Relaxed structures from a DFT study of these cases:
- C on O's site with added H near the interface of amorphous HfO2 on amorphous InGaZn4O7
- C on O's site near the interface of amorphous HfO2 on amorphous InGaZn4O7

They can include metastable forms and reference structures, such as a clean host or a free molecule. Learned potentials proposed many of the starting structures, and made any amorphous part.

A periodic cell (CGa11HHf40In11O156Zn44, charge +1), relaxed in HSE06:
264
Lattice="11 0 0 0 11 0 0 0 26.5684" pbc="T T T"
O 4.421 8.572 0.186
O 10.97 7.087 0.523
O 2.974 6.459 0.678
In 1.484 2.483 0.839
O 9.756 9.473 0.834
O 6.792 8.937 0.952
Zn 0.215 10.749 1.043
Zn 7.364 7.07 1.097
O 6.191 5.513 1.302
Zn 5.92 1.768 1.44
O 1.302 4.442 1.471
Zn 2.892 8.333 1.499
O 1.898 9.931 1.532
In 8.022 10.48 1.544
O 5.181 10.955 1.506
O 10.889 1.553 2.003
Zn 4.459 6.011 2.001
Zn 3.348 0.046 2.193
O 7.862 1.416 2.195
Zn 10.193 7.888 2.164
O 2.649 1.848 2.462
Zn 5.553 9.132 2.543
O 5.427 3.19 2.614
Ga 9.323 2.344 2.738
O 8.907 4.104 2.685
Zn 6.93 4.348 2.703
O 8.454 7.22 2.773
O 4.262 7.777 2.933
Zn 1.51 5.163 3.208
O 3.489 5.384 3.616
O 7.066 9.966 3.586
Zn 1 1.815 3.703
In 3.751 3.179 3.743
O 0.132 6.499 3.66
O 10.249 9.166 3.927
O 4 10.559 4.041
In 9.052 5.686 4.125
O 1.733 3.498 4.417
Zn 8.211 8.639 4.387
Zn 5.786 0.17 4.484
O 9.947 1.869 4.483
O 7.099 4.87 4.628
O 2.191 8.355 4.605
Ga 3.602 7.007 4.66
Zn 10.103 10.939 4.729
Ga 0.406 7.952 4.775
O 1.279 0.302 5.096
O 5.028 2.04 5.072
Ga 2.737 10.027 5.196
Zn 6.363 3.354 5.487
O 8.279 7.197 5.665
O 5.031 7.379 5.79
Zn 1.022 4.666 5.861
O 10.024 4.954 5.87
Zn 9.55 3.043 6.087
O 2.366 6.068 6.15
Zn 6.525 6.136 6.091
O 8.878 10.471 6.152
O 5.978 10.811 6.484
Ga 1.191 1.356 6.636
O 0.078 7.957 6.587
Zn 4.68 1.337 6.835
O 7.755 2.419 6.78
O 0.448 2.99 6.903
O 5.352 4.476 6.884
Zn 5.272 8.944 6.92
O 3.248 9.526 6.937
Ga 7.649 0.51 7.016
In 9.439 6.583 7.331
O 2.846 1.161 7.421
Zn 3.695 5.305 7.397
Zn 10.146 9.588 7.357
Zn 1.913 7.669 7.545
O 0.141 0.288 7.719
O 7.58 5.604 7.984
In 6.595 3.692 8.421
Ga 2.603 10.515 8.511
O 5.223 2.059 8.587
Zn 0.642 3.961 8.662
O 10.74 5.678 8.715
O 3.394 6.856 8.656
O 6.119 8.36 8.708
O 9.303 8.448 8.736
O 7.618 0.259 8.832
O 2.597 4.167 8.886
O 1.462 9.104 8.931
Zn 3.271 2.377 9.236
Ga 0.211 1.016 9.419
Zn 4.282 8.35 9.574
Zn 5.709 0.524 9.663
In 6.755 6.487 9.696
O 4.125 10.307 9.682
O 1.993 0.825 9.843
O 10.69 2.699 9.771
In 7.654 9.387 9.924
O 5.341 4.96 10.079
In 10.833 9.03 10.248
O 10.077 0.023 10.399
O 7.388 3.173 10.389
In 3.287 5.587 10.359
Zn 8.223 1.387 10.502
Ga 10.325 5.983 10.462
O 8.502 6.099 10.836
O 3.944 2.152 11.109
O 0.479 7.257 11.102
O 6.838 0.04 11.233
Zn 5.56 3.299 11.252
O 3.682 7.526 11.316
O 6.559 7.829 11.317
O 9.042 9.023 11.477
In 3.293 0.097 11.599
Zn 10.792 2.717 11.716
Zn 8.487 4.319 11.687
O 10.55 4.646 11.728
Zn 1.993 8.121 12.128
O 1.552 10.025 12.129
O 2.598 4.902 12.18
O 9.116 1.771 12.323
Zn 9.424 10.784 12.301
Zn 2.745 2.937 12.489
Zn 8.227 7.623 12.533
Ga 5.12 7.955 12.465
O 4.657 9.73 12.702
O 1.02 2.063 13.018
Zn 0.406 5.708 13.146
Zn 6.39 10.706 13.141
O 5.393 3.485 13.171
O 3.724 0.97 13.584
O 8.198 4.203 13.612
O 5.235 6.548 13.692
O 9.534 6.744 13.712
O 1.452 7.3 13.803
Zn 0.951 10.97 13.787
Zn 3.477 5.353 13.864
O 7.087 8.801 13.926
Ga 8.384 2.34 13.995
Zn 6.378 4.918 13.972
O 9.953 10.047 14
Zn 10.677 8.24 14.246
O 2.899 3.365 14.489
C 6.934 1.141 14.602
Zn 3.861 10.28 14.566
Hf 4.761 2.32 14.678
O 10.919 4.628 14.752
Hf 0.855 2.838 14.984
O 2.021 9.833 15.124
O 4.285 8.484 15.216
O 9.714 2.231 15.328
Hf 8.273 9.978 15.34
Hf 9.144 5.488 15.359
Hf 6.138 7.705 15.532
O 0.848 0.938 15.555
O 7.028 5.851 15.569
O 2.98 5.894 15.672
Hf 2.388 7.84 15.667
O 8.497 7.925 15.926
O 7.368 0.873 16.029
O 5.054 3.849 16.06
O 0.407 8.186 16.147
O 4.45 0.853 16.351
O 8.212 3.958 16.399
O 6.527 9.517 16.484
O 9.708 10.061 16.699
O 1.71 3.301 16.816
H 3.597 0.868 16.862
Hf 0.912 10.431 16.884
Hf 3.307 4.52 17.107
Hf 8.873 2.181 17.226
O 9.844 5.982 17.244
O 5.323 6.785 17.239
Hf 9.861 7.997 17.418
Hf 6.572 4.75 17.452
O 2.609 8.656 17.543
Hf 5.988 0.106 17.61
O 2.094 0.684 17.918
O 10.435 0.926 18.113
O 10.244 3.418 18.229
O 7.306 2.975 18.372
O 2.887 6.044 18.38
Hf 0.99 2.246 18.51
O 4.857 4.225 18.511
Hf 4.1 7.72 18.53
O 7.753 0.488 18.567
O 0.084 9.368 18.647
O 4.93 9.783 18.729
O 7.664 5.865 18.815
O 8.51 8.671 18.794
O 5.195 1.448 19.154
O 2.362 3.693 19.242
Hf 9.522 5.072 19.248
Hf 9.422 10.518 19.442
O 0.412 6.85 19.459
O 5.63 7.394 19.916
Hf 4.22 3.184 20.116
Hf 1.855 5.553 20.159
Hf 7.26 2.012 20.257
Hf 7.66 7.653 20.29
Hf 1.087 8.683 20.271
O 2.462 10.22 20.398
Hf 4.411 10.878 20.384
O 0.72 1.928 20.51
O 8.635 3.662 20.489
O 2.928 7.531 20.462
O 9.056 1.12 20.645
O 10.976 4.608 20.731
O 9.051 6.405 20.93
O 10.98 10.308 21
O 3.424 1.527 21.124
O 5.938 3.353 21.118
O 8.546 9.438 21.133
O 6.281 0.376 21.214
O 3.615 4.917 21.198
Hf 10.089 2.669 21.537
Hf 4.772 7.407 21.743
Hf 1.654 0.582 21.789
O 4.687 9.473 21.863
O 0.034 7.983 22.041
O 6.753 8.075 22.177
O 1.461 5.948 22.294
Hf 10.262 5.856 22.478
O 7.881 2.433 22.645
O 5.862 5.888 22.624
Hf 9.892 9.794 22.741
Hf 6.492 10.121 22.772
O 10.907 1.122 22.879
O 1.831 3.307 23
Hf 6.644 4.035 22.959
O 1.812 9.693 22.954
O 10.352 3.888 23.166
Hf 3.059 4.715 23.177
O 8.336 5.452 23.444
O 3.569 7.182 23.352
Hf 1.551 7.711 23.474
O 8.294 10.819 23.478
O 4.707 3.491 23.639
O 2.377 1.001 23.749
O 8.895 8.209 23.742
O 5.761 0.572 24.127
Hf 7.156 7.072 24.08
Hf 0.628 2.427 24.443
O 10.993 6.674 24.457
O 6.006 8.838 24.51
Hf 7.833 1.453 24.622
O 10.89 9.569 24.618
Hf 4.101 1.885 24.841
O 7.261 3.524 24.941
Zn 9.219 4.073 24.884
O 2.505 5.645 24.908
Hf 1.907 10.415 24.956
O 9.617 2.028 25.052
O 5.63 6.086 25.232
O 2.228 8.403 25.267
Hf 3.942 7.136 25.501
O 2.461 2.851 25.611
Hf 9.895 8.081 25.614
O 3.729 -0.001 25.7
O 0.053 4.045 25.72
O 8.211 7.026 25.893
O 0.871 0.827 26.023
Hf 5.576 10.122 26.105
O 7.326 0.283 26.235
Zn 5.962 4.372 26.231
O 5.196 2.553 26.343
Hf 1.123 5.604 26.417

A periodic cell (CGa11HHf40In11O156Zn44, net moment 1 μB), relaxed in HSE06:
264
Lattice="11 0 0 0 11 0 0 0 26.5684" pbc="T T T"
O 4.393 8.596 0.125
O 10.944 7.1 0.547
O 2.947 6.463 0.646
In 1.475 2.504 0.839
O 6.769 8.947 0.917
O 9.714 9.483 0.88
Zn 0.157 10.777 1.045
Zn 7.339 7.082 1.102
O 6.163 5.528 1.313
Zn 5.905 1.769 1.417
Zn 2.862 8.356 1.434
O 1.283 4.463 1.453
O 1.867 9.957 1.467
O 5.16 10.958 1.503
In 7.979 10.487 1.568
O 10.869 1.573 2.013
Zn 4.421 6.025 1.97
Zn 3.321 0.057 2.154
Zn 10.165 7.906 2.18
O 7.827 1.413 2.271
O 2.629 1.86 2.459
Zn 5.526 9.137 2.501
O 5.408 3.2 2.589
O 8.89 4.105 2.685
Zn 6.911 4.352 2.701
Ga 9.303 2.346 2.756
O 8.428 7.224 2.781
O 4.219 7.799 2.878
Zn 1.479 5.167 3.193
O 3.46 5.403 3.599
O 7.038 9.945 3.575
Zn 0.987 1.834 3.707
In 3.74 3.198 3.726
O 0.114 6.496 3.66
O 10.247 9.162 3.927
O 3.975 10.58 4.012
In 9.04 5.686 4.12
Zn 5.77 0.199 4.425
O 1.727 3.518 4.415
Zn 8.201 8.651 4.41
O 9.952 1.87 4.496
O 7.087 4.87 4.622
Ga 3.599 7.028 4.611
O 2.178 8.353 4.583
Zn 10.12 10.936 4.731
Ga 0.396 7.944 4.774
O 5.013 2.072 5.05
O 1.271 0.303 5.088
Ga 2.727 10.028 5.169
Zn 6.364 3.361 5.502
O 8.273 7.184 5.665
O 5.034 7.381 5.709
Zn 1.042 4.679 5.881
O 10.037 4.951 5.856
Zn 9.562 3.05 6.095
Zn 6.516 6.145 6.075
O 8.882 10.427 6.128
O 2.378 6.086 6.208
O 5.987 10.843 6.414
Ga 1.193 1.347 6.64
O 0.081 7.935 6.58
Zn 4.675 1.328 6.793
O 7.763 2.42 6.753
Zn 5.303 8.954 6.828
O 0.47 2.993 6.905
O 5.363 4.506 6.899
O 3.266 9.503 6.891
Ga 7.663 0.506 6.964
In 9.454 6.569 7.314
O 2.853 1.129 7.406
Zn 3.717 5.337 7.448
Zn 10.174 9.569 7.359
Zn 1.993 7.683 7.544
O 0.111 0.299 7.697
O 7.628 5.54 7.994
In 6.583 3.679 8.441
O 6.268 8.345 8.427
O 5.226 2.048 8.539
Ga 2.66 10.467 8.486
Zn 0.638 3.918 8.687
O 10.684 5.604 8.718
O 9.358 8.407 8.743
O 7.66 0.273 8.776
O 3.482 6.898 8.751
O 2.597 4.169 8.9
O 1.449 9.109 8.862
Zn 3.302 2.378 9.224
Ga 0.239 0.945 9.422
Zn 5.737 0.529 9.615
In 6.746 6.506 9.606
O 4.176 10.258 9.637
Zn 4.558 8.319 9.662
O 2.036 0.802 9.824
O 10.692 2.622 9.774
In 7.69 9.367 9.836
O 5.345 4.961 10.057
In 10.885 8.973 10.266
O 7.357 3.157 10.423
In 3.279 5.567 10.401
Ga 10.279 5.963 10.448
O 10.089 10.919 10.36
Zn 8.253 1.378 10.48
O 8.442 6.141 10.869
O 6.221 8.051 10.928
O 6.895 0.019 11.126
O 4.011 2.152 11.081
O 0.505 7.176 11.053
Zn 5.503 3.423 11.356
In 3.308 0.028 11.541
O 8.969 8.919 11.506
Zn 8.451 4.299 11.634
O 3.714 7.326 11.557
Zn 10.773 2.671 11.719
O 10.479 4.604 11.688
O 1.54 9.92 11.967
O 2.426 4.738 12.141
Zn 2.019 8.063 12.107
O 9.161 1.647 12.306
Zn 9.491 10.675 12.257
Zn 2.686 2.72 12.435
Zn 8.256 7.429 12.525
H 6.601 1.964 12.585
Ga 5.154 7.975 12.559
O 4.696 9.769 12.612
O 0.964 1.92 12.996
Zn 0.64 5.478 13.042
Zn 6.371 10.717 12.967
O 5.126 3.966 13.238
O 6.483 6.974 13.393
O 3.587 0.919 13.487
O 8.277 4.202 13.566
C 6.602 1.713 13.658
O 1.461 7.167 13.72
Zn 1.097 10.899 13.728
Zn 3.461 4.951 13.826
O 9.494 6.771 13.908
O 10.184 10.005 13.927
Ga 8.426 2.354 13.951
Zn 6.516 5.041 13.958
Zn 10.794 8.136 14.3
O 7.151 9.502 14.272
O 2.82 3.162 14.442
O 10.983 4.455 14.64
Zn 4.048 10.232 14.579
Hf 4.646 2.196 14.745
O 4.489 8.125 14.656
O 2.189 9.678 14.916
Hf 0.901 2.667 15.017
O 9.689 1.949 15.251
Hf 9.276 5.321 15.327
Hf 2.561 7.685 15.433
Hf 8.734 10.161 15.414
O 3.05 5.731 15.528
Hf 6.458 7.797 15.505
O 1.061 0.802 15.593
O 7.222 5.888 15.604
O 4.778 0.638 16.012
O 4.994 3.734 16.089
O 0.635 7.871 16.144
O 8.45 8.301 16.155
O 8.172 3.824 16.261
O 7.649 0.532 16.421
O 10.275 9.949 16.637
O 1.729 3.284 16.813
Hf 1.337 10.266 16.888
O 5.373 6.591 17.01
O 5.885 9.115 16.967
Hf 8.793 2.129 17.216
Hf 3.312 4.574 17.192
O 9.793 6.013 17.171
O 2.903 8.748 17.201
Hf 6.572 4.714 17.374
Hf 10.149 7.992 17.515
Hf 5.906 0.062 17.639
O 1.966 0.69 18.097
O 10.235 3.5 18.106
Hf 4.48 7.926 18.19
O 10.185 1.014 18.278
O 7.251 2.851 18.317
O 2.978 6.218 18.36
Hf 0.906 2.279 18.528
O 4.871 4.262 18.524
O 0.351 9.386 18.664
O 7.64 5.793 18.756
O 7.527 0.266 18.939
O 8.766 8.65 18.923
O 4.763 9.895 18.927
O 5.117 1.48 19.198
O 2.324 3.792 19.189
Hf 9.516 5.088 19.201
O 0.303 6.868 19.325
Hf 9.384 10.59 19.552
O 5.629 7.44 19.84
Hf 4.193 3.218 20.102
Hf 1.84 5.668 20.094
Hf 7.198 1.969 20.28
Hf 7.66 7.69 20.301
O 8.624 3.621 20.395
Hf 1.076 8.759 20.397
O 0.626 1.99 20.534
Hf 4.361 10.959 20.532
O 2.405 10.293 20.571
O 10.928 4.671 20.728
O 2.746 7.549 20.658
O 8.974 1.109 20.81
O 8.976 6.394 20.927
O 5.902 3.383 21.11
O 10.878 10.329 21.057
O 3.335 1.644 21.167
O 3.553 4.957 21.196
O 8.356 9.503 21.279
O 6.171 0.491 21.396
Hf 9.992 2.714 21.574
Hf 4.693 7.377 21.68
Hf 1.582 0.7 21.841
O 4.713 9.437 21.88
O 10.952 7.962 22.068
O 6.71 7.979 22.164
O 1.398 5.914 22.318
Hf 10.217 5.875 22.46
O 5.75 5.868 22.632
O 7.864 2.513 22.676
Hf 6.588 10.034 22.714
Hf 9.884 9.843 22.85
O 10.837 1.137 22.943
O 1.737 3.228 22.965
Hf 6.551 4.051 22.965
O 1.621 9.7 23.004
Hf 2.95 4.655 23.146
O 10.3 3.924 23.192
O 8.276 5.473 23.43
O 3.568 7.262 23.365
Hf 1.537 7.685 23.462
O 4.625 3.468 23.625
O 8.284 10.867 23.553
O 2.363 0.968 23.777
O 8.837 8.252 23.785
Hf 7.109 7.063 24.093
O 5.734 0.577 24.212
Hf 0.539 2.448 24.488
O 10.959 6.706 24.479
O 6.054 8.874 24.496
Hf 7.758 1.488 24.648
O 10.779 9.656 24.742
Hf 4.064 1.865 24.844
Zn 9.141 4.118 24.887
O 2.455 5.664 24.855
O 7.182 3.561 24.96
Hf 1.841 10.413 24.998
O 9.542 2.082 25.105
O 5.596 6.102 25.246
O 2.149 8.395 25.274
Hf 3.906 7.143 25.47
O 2.402 2.886 25.585
Hf 9.849 8.083 25.642
O 3.671 0.004 25.739
O 10.992 4.09 25.726
O 8.188 6.986 25.905
O 0.822 0.869 26.042
Hf 5.559 10.16 26.06
O 7.284 0.356 26.301
Zn 5.906 4.384 26.255
O 5.118 2.578 26.362
Hf 1.085 5.632 26.392

A periodic cell (CGa11HHf40In11O156Zn44, charge -1), relaxed in HSE06:
264
Lattice="11 0 0 0 11 0 0 0 26.5684" pbc="T T T"
O 4.394 8.593 0.126
O 10.943 7.099 0.548
O 2.943 6.465 0.654
In 1.472 2.502 0.836
O 6.771 8.943 0.915
O 9.713 9.483 0.877
Zn 0.157 10.775 1.045
Zn 7.345 7.079 1.104
O 6.165 5.526 1.314
Zn 5.908 1.764 1.412
Zn 2.865 8.356 1.441
O 1.279 4.461 1.451
O 1.867 9.956 1.466
O 5.161 10.953 1.501
In 7.98 10.483 1.572
O 10.869 1.573 2.012
Zn 4.426 6.029 1.973
Zn 3.322 0.057 2.152
Zn 10.164 7.908 2.181
O 7.83 1.412 2.272
O 2.631 1.861 2.456
Zn 5.531 9.133 2.503
O 5.411 3.196 2.582
O 8.891 4.106 2.691
Zn 6.911 4.351 2.706
Ga 9.305 2.346 2.761
O 8.429 7.229 2.78
O 4.221 7.799 2.882
Zn 1.484 5.169 3.188
O 3.465 5.402 3.596
O 7.039 9.947 3.573
Zn 0.991 1.839 3.706
In 3.745 3.199 3.725
O 0.12 6.498 3.656
O 10.257 9.166 3.917
O 3.973 10.587 4.011
In 9.035 5.697 4.123
Zn 5.769 0.204 4.422
O 1.731 3.523 4.407
Zn 8.214 8.685 4.446
O 9.963 1.872 4.496
O 7.082 4.879 4.622
Ga 3.597 7.021 4.624
O 2.183 8.359 4.576
Zn 10.142 10.938 4.737
Ga 0.402 7.946 4.77
O 5.017 2.077 5.045
O 1.271 0.305 5.087
Ga 2.731 10.031 5.173
Zn 6.374 3.363 5.509
O 8.279 7.191 5.664
O 5.042 7.384 5.705
Zn 1.046 4.69 5.874
O 10.04 4.961 5.851
Zn 9.569 3.059 6.097
Zn 6.519 6.147 6.089
O 8.881 10.401 6.103
O 2.39 6.093 6.191
O 5.992 10.845 6.404
Ga 1.192 1.357 6.64
O 0.086 7.94 6.573
O 7.772 2.418 6.723
Zn 4.68 1.332 6.79
Zn 5.304 8.956 6.832
Ga 7.678 0.506 6.945
O 0.481 3.01 6.895
O 5.355 4.503 6.894
O 3.27 9.5 6.89
In 9.454 6.581 7.318
O 2.854 1.121 7.385
Zn 10.189 9.58 7.372
Zn 3.713 5.339 7.46
Zn 1.993 7.696 7.544
O 0.076 0.336 7.685
O 7.618 5.55 7.978
O 6.266 8.346 8.422
O 5.221 2.042 8.537
In 6.556 3.694 8.457
Ga 2.664 10.476 8.491
O 7.687 0.288 8.748
Zn 0.653 3.936 8.683
O 10.683 5.614 8.715
O 3.466 6.91 8.748
O 9.363 8.409 8.738
O 1.422 9.137 8.832
O 2.61 4.18 8.887
Zn 3.301 2.384 9.235
Ga 0.238 0.96 9.422
Zn 5.753 0.511 9.592
In 6.753 6.512 9.608
O 4.176 10.258 9.633
Zn 4.564 8.321 9.672
O 2.042 0.811 9.807
O 10.727 2.645 9.771
In 7.705 9.375 9.835
O 5.334 4.973 10.027
In 10.896 8.985 10.285
O 7.341 3.187 10.423
In 3.274 5.584 10.409
Ga 10.277 5.975 10.449
O 10.111 10.921 10.363
Zn 8.187 1.393 10.514
O 8.443 6.149 10.867
O 6.238 8.054 10.923
O 0.527 7.179 11.036
O 4.003 2.172 11.087
O 6.898 10.97 11.083
Zn 5.495 3.448 11.381
O 3.734 7.361 11.54
O 8.994 8.92 11.508
In 3.349 0.048 11.556
Zn 10.764 2.688 11.718
Zn 8.445 4.31 11.66
O 10.466 4.62 11.692
O 1.571 9.935 11.959
O 2.385 4.765 12.123
Zn 2.037 8.077 12.103
Zn 9.465 10.706 12.25
O 9.148 1.684 12.276
Zn 2.69 2.744 12.455
Zn 8.239 7.457 12.54
Ga 5.182 8.011 12.553
O 4.742 9.804 12.632
H 6.468 2.106 12.699
O 0.952 1.94 13
Zn 0.631 5.496 13.036
Zn 6.423 10.829 13.034
O 5.052 4.092 13.193
O 6.47 6.959 13.382
O 3.538 0.942 13.501
O 8.283 4.207 13.589
C 6.547 1.681 13.722
O 1.457 7.192 13.712
Zn 1.115 10.935 13.715
Zn 3.429 5.002 13.828
Ga 8.342 2.319 13.943
O 9.494 6.788 13.911
O 10.187 10.035 13.914
Zn 6.505 5.016 13.96
Zn 10.787 8.166 14.278
O 7.179 9.399 14.253
O 2.813 3.206 14.44
O 10.997 4.48 14.649
Zn 4.064 10.264 14.567
O 4.481 8.131 14.66
Hf 4.682 2.206 14.752
O 2.195 9.713 14.921
Hf 0.914 2.691 15.01
O 9.652 1.971 15.245
Hf 9.273 5.32 15.314
Hf 2.559 7.715 15.422
Hf 8.704 10.173 15.378
Hf 6.462 7.796 15.478
O 1.034 0.828 15.604
O 3.02 5.758 15.552
O 7.219 5.893 15.6
O 4.761 0.653 16.041
O 5.003 3.767 16.093
O 0.624 7.925 16.133
O 8.446 8.311 16.174
O 8.187 3.862 16.312
O 7.64 0.515 16.439
O 10.24 9.981 16.624
O 1.742 3.291 16.826
Hf 1.308 10.271 16.867
O 5.365 6.567 17.025
O 5.87 9.106 16.955
Hf 8.796 2.13 17.192
Hf 3.32 4.584 17.189
O 9.802 6.026 17.172
O 2.889 8.738 17.209
Hf 6.566 4.722 17.372
Hf 10.11 8.016 17.478
Hf 5.899 0.05 17.631
O 1.948 0.677 18.1
O 10.244 3.502 18.108
Hf 4.476 7.92 18.178
O 10.169 1.024 18.288
O 7.242 2.825 18.31
O 2.985 6.211 18.391
Hf 0.909 2.277 18.524
O 4.872 4.25 18.535
O 0.318 9.389 18.654
O 7.643 5.806 18.775
O 8.76 8.638 18.935
O 4.763 9.881 18.932
O 7.51 0.236 18.959
O 5.109 1.47 19.208
O 2.324 3.779 19.211
Hf 9.521 5.086 19.192
O 0.324 6.867 19.362
Hf 9.376 10.585 19.543
O 5.617 7.426 19.841
Hf 4.192 3.206 20.104
Hf 1.847 5.659 20.105
Hf 7.194 1.955 20.261
Hf 7.652 7.66 20.289
O 8.621 3.611 20.386
Hf 1.059 8.739 20.377
O 0.623 1.978 20.536
Hf 4.358 10.943 20.534
O 2.4 10.277 20.566
O 10.923 4.66 20.731
O 2.733 7.544 20.693
O 8.967 1.097 20.815
O 8.979 6.383 20.934
O 5.905 3.366 21.116
O 10.873 10.314 21.054
O 3.33 1.627 21.174
O 3.568 4.958 21.207
O 8.349 9.493 21.291
O 6.166 0.481 21.403
Hf 9.986 2.705 21.567
Hf 4.69 7.36 21.679
Hf 1.578 0.683 21.833
O 4.714 9.421 21.884
O 10.952 7.956 22.072
O 6.709 7.959 22.16
O 1.397 5.899 22.33
Hf 10.223 5.862 22.457
O 5.755 5.855 22.642
O 7.876 2.507 22.69
Hf 6.599 10.017 22.7
Hf 9.88 9.833 22.843
O 10.837 1.126 22.943
O 1.746 3.229 22.971
Hf 6.554 4.036 22.964
O 1.625 9.697 23.008
O 10.304 3.91 23.191
Hf 2.96 4.653 23.154
O 8.282 5.461 23.436
O 3.572 7.243 23.372
Hf 1.543 7.683 23.45
O 4.63 3.458 23.628
O 8.283 10.855 23.56
O 2.356 0.964 23.778
O 8.836 8.24 23.785
Hf 7.109 7.052 24.091
O 5.734 0.575 24.221
Hf 0.542 2.441 24.48
O 10.969 6.703 24.482
O 6.062 8.868 24.494
Hf 7.761 1.48 24.647
O 10.777 9.65 24.74
Hf 4.063 1.855 24.842
Zn 9.141 4.108 24.883
O 2.465 5.648 24.87
O 7.18 3.552 24.966
Hf 1.837 10.406 24.997
O 9.544 2.075 25.11
O 5.596 6.099 25.254
O 2.15 8.387 25.269
Hf 3.904 7.136 25.476
O 2.402 2.875 25.585
Hf 9.85 8.077 25.638
O 10.993 4.085 25.724
O 3.67 10.994 25.736
O 8.19 6.979 25.906
O 0.82 0.863 26.043
Hf 5.563 10.155 26.055
O 7.283 0.355 26.307
Zn 5.903 4.378 26.257
O 5.109 2.575 26.364
Hf 1.082 5.63 26.39
